Simulation summary

compound; symmetry; case; method; remark; result
L12 InPt3; Pm-3m, no. 221; -; optB88-vdW; -; lowest optical phonon at the zone centre (negative if imaginary) 93.01 cm⁻¹
L12 GaFe3; -; +2% biaxial strain in the (001) plane, other dimensions held; vdW-DF2; -; lowest optical phonon at the zone centre (negative if imaginary) 144.9 cm⁻¹
Ti3SbGa2N2; P3m1, no. 156; -; r²SCAN; -; lowest optical phonon at the zone centre (negative if imaginary) -51.92 cm⁻¹
YPd5Te; P4/mmm; -; GGA-PBEsol; -; "lowest optical phonon at the zone centre (negative if imaginary) 98.73 cm⁻¹; resistivity from phonons at 300 K (in the basal plane) 46.01 μΩ cm; resistivity from phonons at 300 K (along c) 35.36 μΩ cm; electron-phonon coupling constant λ 0.271; electrons' mean free path at 300 K 6.951 nm"
AgCuIn2; Pm, no. 6; -; GGA-PBEsol; -; lowest optical phonon at the zone centre (negative if imaginary) 50.55 cm⁻¹
Mo2VTi2; R-3m, no. 166; -; PET-MAD-S 1.6 (machine-learned potential); -; lowest optical phonon at the zone centre (negative if imaginary) 159.3 cm⁻¹
WRu2Zn; Fm-3m; at 10 GPa; PET-OMat-S (machine-learned potential); -; lowest optical phonon at the zone centre (negative if imaginary) 144.6 cm⁻¹
barium hafnium sulfide; Cmmm, no. 65; -; PET-OMat-S (machine-learned potential); -; lowest optical phonon at the zone centre (negative if imaginary) 38.80 cm⁻¹
InAl2PAs2; P3m1; +1% uniaxial strain along [0001]; GGA-PBEsol; -; "lowest optical phonon at the zone centre (negative if imaginary) 47.90 cm⁻¹; mean lattice thermal conductivity at 300 K 17.54 W/(m K); lattice thermal conductivity across the c axis at 300 K 20.42 W/(m K); lattice thermal conductivity along the c axis at 300 K 11.77 W/(m K); mean lattice thermal conductivity at 300 K with a single isotope of each element 17.55 W/(m K)"
rhenium diboride; P6_3/mmc, no. 194; -; HSE; -; lowest optical phonon at the zone centre (negative if imaginary) 34.23 cm⁻¹
RhIrHfMg; F-43m, no. 216; -; HSE; -; lowest optical phonon at the zone centre (negative if imaginary) 160.6 cm⁻¹
Al3Ag2Sc; P6/mmm, no. 191; -; PET-OMat-S (machine-learned potential); -; lowest optical phonon at the zone centre (negative if imaginary) -50.51 cm⁻¹
iron disilicide; P4/mmm, no. 123; -1.6% biaxial strain in the (001) plane; HISS; -; lowest optical phonon at the zone centre (negative if imaginary) 249.9 cm⁻¹
AgBrCl; P2_1/m, no. 11; +2% uniaxial strain along [010]; HSE06+D3(BJ); -; lowest optical phonon at the zone centre (negative if imaginary) 29.05 cm⁻¹
Ni2NbTi3; Fmm2, no. 42; -; HSE; -; lowest optical phonon at the zone centre (negative if imaginary) 137.5 cm⁻¹
SnBa4SiSe8; Pm, no. 6; -; GGA-PBEsol; -; "lowest optical phonon at the zone centre (negative if imaginary) 13.00 cm⁻¹; mean electronic relative permittivity 6.244; long-wavelength refractive index (mean over directions) 2.499"
PtNi2; Cmcm; -; r²SCAN; -; lowest optical phonon at the zone centre (negative if imaginary) 104.3 cm⁻¹
Zn4BeSeTe4; Imm2, no. 44; +0.75% biaxial strain in the (001) plane; r²SCAN; -; "lowest optical phonon at the zone centre (negative if imaginary) 48.65 cm⁻¹; mean electronic relative permittivity 7.437; long-wavelength refractive index (mean over directions) 2.727"
MgNi2Sb; Fm-3m, no. 225; -; MACE-MPA-0 (machine-learned potential); -; lowest optical phonon at the zone centre (negative if imaginary) 85.62 cm⁻¹
AgBiOSe; P4/nmm; +3% biaxial strain in the (110) plane; SevenNet-l3i5+D3(BJ) (machine-learned potential); -; lowest optical phonon at the zone centre (negative if imaginary) 19.97 cm⁻¹
Ni2Mn; Fd-3m, no. 227; -; PET-OMat-S (machine-learned potential); not the ground state; lowest optical phonon at the zone centre (negative if imaginary) 28.61 cm⁻¹
CdSiPBi; I2_12_12_1, no. 24; +2.4% uniaxial strain along [010], other dimensions held; GGA-PBEsol; -; lowest optical phonon at the zone centre (negative if imaginary) 33.89 cm⁻¹
Mg4SbPN6; Cm, no. 8; -; PET-OMAD-S (machine-learned potential); -; lowest optical phonon at the zone centre (negative if imaginary) 175.5 cm⁻¹
LaMo2Si2C; P4/mmm; +2.4% uniaxial strain along [110], other dimensions held; PET-OMAD-S (machine-learned potential); -; lowest optical phonon at the zone centre (negative if imaginary) 101.4 cm⁻¹